In4Sn(010) surface (space group C2/m), 7.1 Å thin film
functional: PW91
remark: doubtful: it includes the strain energy of another functional's geometry
surface energy: 0.34 J/m2

CHf4NS2 (space group P-3m1)
functional: PBE
unit cell dimension a: 3.365 Å
lattice parameter c: 11.96 Å

BrN3SnTi2(110) surface (space group P4/mmm), 8.6 Å thin film
functional: PBEsol
average nearest-neighbor distance ⟨dNN⟩: 2.089 Å
distance between the top and bottom atomic planes of the slab: 8.449 Å
minimum distance between any two atoms: 1.881 Å

ordered Ge0.75Si0.25 (space group P3m1), neutral silicon vacancy, cell size N_atoms = 36
functional: r2SCAN
remark: doubtful
net spin magnetisation per cell: 0.242 μ_B
largest single-site spin moment (m_max): 0.042 μ_B

BiN4SbZn2 (space group I-4m2)
functional: MACE-MPA-0 (machine-learned potential)
remark: doubtful: it relaxed to a cell whose proportions differ from the given one's by over 8%
average volume per atom: 13.1 A^3/atom

In2Ga3AlSb6 (space group Cm)
functional: MACE-MPA-0+D3(BJ) (machine-learned potential)
transverse sound velocity vt of the polycrystalline aggregate: 2.074 km/s
θD^el: 220.8 K

AlAs2In2Sb (space group P3m1), magnesium incorporated on the indium sublattice (next to 3 As and 1 Sb), -1.6% biaxial strain in the (0001) plane (indexed on the ordered cell), 25% Mg doping
functional: PBE
remark: doubtful
net spin magnetisation per cell: 0.000 μ_B
largest single-site spin moment (m_max): 0.000 μ_B

YScN2 (space group P4/mmm), (110) surface, 9.4 Å film
functional: PW91
valence band maximum below the vacuum level: 3.14 eV

Si6SnC5 (space group P31m)
functional: PBEsol+D3(BJ)
alloy formation enthalpy from the P-6m2 parent compounds SiSn and SiC: 174.1 meV/atom

PbGe3STe2Se (space group Pm)
functional: rev-vdW-DF2
formation energy from the elements: -0.24 eV per atom

Hf2O6Sn (space group C222)
functional: PBEsol
average volume per atom: 24.1 A^3/atom

VCoCu (space group Imm2), (010) surface, 14.0 Å film
functional: PBE
density of states at the Fermi energy: 0.985 states/eV per atom

3R-WS2 (space group R3m)
functional: r2SCAN+D3(BJ)
unit cell dimension a: 3.169 Å
lattice parameter c: 18.59 Å
density ρ: 7.640 g/cm^3
average nearest-neighbor distance ⟨dNN⟩: 2.404 Å
mean layer spacing: 6.197 Å
measured: a = 3.158, c = 18.49 Å (3R), density 7.73 g/cm³ (3R)

CaS3Zr(010) surface (space group Pnma), 3.7 Å thin film
functional: LDA
valence band maximum below the vacuum level: 6.39 eV

ordered W0.75Mo0.25SeTe (space group Pmm2), bismuth incorporated on the tellurium sublattice (next to 1 Mo and 2 W), doped with 25% bismuth
functional: r2SCAN0
remark: doubtful
net spin magnetisation per cell: 0.165 μ_B
largest single-site spin moment (m_max): 0.061 μ_B

TiPdSi2 (space group P21/m), (010) surface, 7.0 Å film
functional: BLYP
remark: doubtful: it includes the strain energy of another functional's geometry
surface energy: 0.85 J/m2

ordered CdS0.2Se0.8 (space group R3m)
functional: PBE
c13: 31.77 GPa
c33: 77.46 GPa
c44: 12.99 GPa

GeSb2Se4 (space group R3m), sheet, 2 layers
functional: rev-vdW-DF2
average nearest-neighbor distance ⟨dNN⟩: 2.788 Å
separation of the outermost nuclei along the surface normal: 23.54 Å
mean layer spacing: 13.08 Å

body-centered cubic K(111) surface, 16.8 Å thin film
functional: r2SCAN
remark: doubtful: the k-mesh, or the interpolation on it, may be too coarse
work function Φ: 2.17 eV
measured: K (Im-3m): work function 2.2 eV (photoelectric)

ordered CdI1.5Cl0.5 (space group R-3m), two-dimensional crystal, 2-layer
functional: SevenNet-l3i5+D3(BJ) (machine-learned potential)
cleaving energy: 0.20 J/m2

ordered Sn0.5Ge0.5S0.5Se0.5 (space group Pmc21), two-dimensional crystal, 3-layer
functional: LDA
mh* (harmonic average over directions): 0.546 m0

periclase (MgO), (110) facet, 15.0 Å thin film
functional: PBE0@PBE
valence band maximum below the vacuum level: 6.38 eV
measured: MgO (Fm-3m): ionisation energy 9.1 eV (UPS)

2H-MoS2 (space group P63/mmc), Bi substituting for Mo, 1 in 8
functional: PBE+D3(BJ)
substitutional energy: 6.31 eV

GeO4Ti(010) surface (space group Cmmm), 12.9 Å thin film
functional: PBEsol
average nearest-neighbor distance ⟨dNN⟩: 1.863 Å
distance between the top and bottom atomic planes of the slab: 12.35 Å
minimum distance between any two atoms: 1.800 Å

InGaN2 (space group Pmn21), (100) surface, 10.2 Å film
functional: PBE+D3(BJ)
remark: doubtful: it includes the strain energy of another functional's geometry
surface energy: 1.53 J/m2

CrMnTe2 (space group R3m)
functional: PBE
average volume per atom: 31.2 A^3/atom

rutile O2Ti(001) surface, 8.9 Å thin film
functional: WC
conduction band minimum below the vacuum level: 3.97 eV
measured: O2Ti (rutile, P42/mnm): electron affinity 3.9 eV (approximate)

ordered Na1.5Li1.5Sb(11-20) surface (space group P3m1), 7.6 Å thin film
functional: HSE06@PBE
calculated bandgap energy: 1.23 eV

Cd3S2Se3TeZn3(10-10) surface (space group P31m), 12.6 Å thin film
functional: PBE
surface energy: 0.25 J/m2

ordered Cd0.25Hg0.75Se0.5Te0.5 (space group Cmm2)
functional: PBE
B0: 38 GPa

O8TiV2W (space group Pm)
functional: PBEsol
average volume per atom: 10.3 A^3/atom

BiNa2O6Sb (space group R3)
functional: PBE
formation energy from the elements: -1.41 eV per atom